Calculated properties

We ran rev-vdW-DF2 on an ordered monolayer of the phosphonic acid C6H7O3P (R-PO(OH)2 → RPO3H* + ½ H2, R = phenyl) on bare Rh(111) (remark: this kind of calculation missed its lab check) and found that its packing density with the lowest energy per molecule (out of 3.22, 4.02 and 4.6) is 4.02 molecules/nm².

When the gas-phase insertion TaH3Cp2 + GeH2 → TaH2(GeH3)Cp2 is calculated with PW6B95-D3(BJ)//ωB97X-D3(BJ) (remark: the same calculation in ωB97M-V missed its lab check on activation energies), the activation enthalpy at 298 K (from separated reactants, singlet path) is -95.9 kJ/mol.

We ran PBE0-D3(BJ) on r²SCAN+rVV10 geometries on the reaction S-S + HBr → S-Br + H-S of one molecule with one S-S bond in amorphous GeS2 network (one 2.05 Å site chosen for a low transition-state energy, attacked S having 1 S and 1 Ge nearest neighbours, leaving S having 1 S and 1 Ge, at an angle of 101° to the bond) (remark: the same calculation in r2SCAN+rVV10 missed its lab check on reaction energies; a learned potential made the glass) and found that its reaction energy (from the free gas and the empty glass, negative if favourable) is -0.27 eV.

When the (S_O + Sn_Si) complex in alpha-quartz silicon dioxide (charge -1, spin 1/2, about C1 symmetry, nucleus: Sn with 3 O at 1.98 to 2.01 Å and 1 S at 2.49 Å, part of the defect and with the most spin) is calculated with DD-PBE0 on HSE06 geometries (remark: the isotropic part lacks core polarization), the isotropic ¹¹⁹Sn hyperfine coupling a is -13052 MHz and the axial ¹¹⁹Sn hyperfine coupling b (A∥ = a + 2b) is -204 MHz.

When a surface Ti atom (bonded to 5 O, and to C of the adsorbate; 0.7 Å below the adsorbate-free surface's top heavy atom) beside intact adsorbed pyrrole on bare TiO2 anatase (101) surface (surface coverage 0.86 nm⁻²) is calculated with r²SCAN+rVV10, the shortest bond length Ti-O is 1.83 Å, the longest bond length Ti-O is 2.07 Å and the bond length Ti-C (to the adsorbate) is 2.74 Å.

We ran r²SCAN + Kubo-Greenwood on PBEsol geometries on Ru48Ta12C40 with an amorphous structure (prepared by melt quenching, static atoms) (remark: this method missed its lab check on glasses; some light atoms bonded to each other; a learned potential made the glass) and found that its residual resistivity is 193 μΩ cm.

When H interstitial adjacent to the In-terminated InAs(001)/Al2O3 interface (0.9 Å into the amorphous Al2O3 from interface 2, the lower cation-terminated (001) face of InAs against Al2O3, bonded to 1 O at charge +1, bonded to 1 Al at charge -1) is calculated with DFT-r2SCAN (remark: one site in one model; shallow levels aren't counted; includes a wider rearrangement of the stack), the stable charge across the gap of InAs is 1 e.

When the band of the C-C stretch of CH3 bonded to C (mixed with the rock of CH3 bonded to C; the lower in wavenumber of 2 such; 2 modes per cell) at the reacting site after the step O-H* + Si(OEt)4 → O-Si(OEt)3* + EtOH on InGaZnO4 (amorphous, surface OH: 6.9 nm⁻²) (in-plane cell area of 1.2 nm²) is calculated with rev-vdW-DF2 (remark: not checked against measurements; one small patch, and a learned potential made the glass; the product may have lower forms), the infrared intensity (per cell, field normal to the surface) is 2.0 km/mol.

We ran DFT-HSE06 on the (Si_Hf + H_i) complex in ferroelectric orthorhombic hafnium dioxide (charge 0, spin 1/2, about C1 symmetry, nucleus: Si with 3 O at 1.64 to 1.66 Å and 1 H at 1.88 Å, part of the defect and with the most spin) (remark: this charge is never the stable one; the electron may be partly the host's own; the isotropic part lacks core polarization) and found that its isotropic ²⁹Si hyperfine coupling a is -1119 MHz and its axial ²⁹Si hyperfine coupling b (A∥ = a + 2b) is -56.7 MHz.

When an H atom (of a hydroxyl; nearest O at 1.002 and 1.77 Å; its O has Ga at 1.97 Å (which has 4 O), Ga at 2.04 Å (4 O), Zn at 2.09 Å (4 O)) at interstitial H (charge -1; as a hydroxyl; nearest metals Ga at 2.3 Å, Zn at 2.6 Å, Ga at 2.6 Å, In at 2.8 Å and Zn at 2.9 Å) in amorphous phase of In-Ga-Zn-O with 1:4:1 cation stoichiometry is calculated with DFT-r2SCAN (remark: such values missed their lab check, which had only other elements; a learned potential made the glass; metals trap two of the electrons, and in HSE06 such forms are almost never as stable as charge +1; includes a lasting rearrangement of the glass), the quadrupole coupling C_Q of ²H is 0.196 MHz and the field-gradient asymmetry η is 0.06.

When Y on Zr's site next to interstitial H in ZrSiO4 (space group I41/amd) (charge -1, spin 1/2, about C1 symmetry, nucleus: Y with 8 O at 2.22 to 2.50 Å, part of the defect, 3.74 Å from the atom with the most spin) is calculated with PBEsol on HSE06 geometries (remark: hardly checked against measurements for such a metal; this charge is never the stable one; the isotropic part lacks core polarization), the isotropic ⁸⁹Y hyperfine coupling a is 0.09 MHz and the axial ⁸⁹Y hyperfine coupling b (A∥ = a + 2b) is -0.06 MHz.

When an In atom (bonded to 5 O; 2.67 Å from the defect) at interstitial H (charge -1; as a hydroxyl; nearest metals Zn at 2.5 Å, Zn at 2.6 Å, Zn at 2.6 Å, In at 2.7 Å and In at 2.8 Å) in a-InZnO (In:Zn = 2:1) is calculated with DFT-r2SCAN (remark: not checked against measurements; a learned potential made the glass; it may ionize in a larger cell; metals trap two of the electrons, and in HSE06 such forms are almost never as stable as charge +1; without the cell's charged background, about 0.2 eV higher per unit of positive charge; with the core hole its sign may differ), the initial-state In 1s binding-energy shift (relative to its element's mean in the defect-free film) is 0.20 eV and the initial-state In 1s binding-energy shift (relative to the same atom without the defect) is 0.19 eV.

We ran r²SCAN with semicore states on an O atom (bonded to 4 In at 2.13 to 2.38 Å) in a-InGaO (In:Ga = 1:2) (defect-free quenched configuration #4) (remark: such values missed their lab check; a learned potential made the glass) and found that its quadrupole coupling C_Q of ¹⁷O is 2.91 MHz.

When the molybdenum film growth reaction Mo(C6H6)2(g) + 12 O2(g) → Mo(s) + 12 CO2(g) + 6 H2(g) is calculated with r²SCAN+rVV10//rev-vdW-DF2 (remark: this method missed its lab check, putting depositions too far uphill), the electronic reaction energy is -47.72 eV, the reaction free energy with each gas at 1 bar (200 °C) is -51.09 eV, the reaction free energy with each gas at 1 bar (300 °C) is -51.65 eV and the reaction free energy with each gas at 1 bar (400 °C) is -52.24 eV.

We ran rev-vdW-DF2//r²SCAN+rVV10 on the etch step NF3(g) → F (on 1 W) + NF2 (on 1 O) (NF3 breaking its N-F bond) on WO3(001) (monoclinic phase, bare surface) (surface area of 1.08 nm² per cell) (remark: not checked against measurements) and found that its adsorption energy before reaction (negative if bound) is -0.31 eV and its reaction energy (from the separated reactants to the product) is -0.54 eV.

When F_i diffusion in vanadium (space group Im-3m) (HF/H2 atmosphere at 1 bar per gas, treated as a dilute solid solution with no compound precipitation) is calculated with PBEsol + harmonic transition-state theory on rescaled r²SCAN geometries and vibrations (remark: not checked against measurements; run without spin, though r2SCAN would give the crystal moments), the log10 of the permeability in atoms/(m s) (100 °C) is -1.1, the log10 of the permeability in atoms/(m s) (400 °C) is 7.2 and the log10 of the permeability in atoms/(m s) (800 °C) is 11.1.